- Sn3Si3C4Ge2 in Cm: PBE (remark: doubtful: it includes the strain energy of another functional's geometry) energy of formation 0.54 eV/atom
- BaSrZr$_2$O$_6$ in P4/mmm: r2SCAN (remark: doubtful: it includes the strain energy of another functional's geometry) energy of formation -3.61 eV/atom